Q: What does r²SCAN give for Ir1 K2 O4 Rb2 in C2/m?
A: The net magnetic moment μ is 0.00 μB/atom.

Task: estimate the LDA result for Cu1 Nb1 Os2 Ti4 in P4/mmm.
Answer: net magnetic moment μ 0.00 μB/atom